DFT results

[r²SCAN+rVV10] SrSnS2 (space group P21/c): energy of formation = -1.51 eV/atom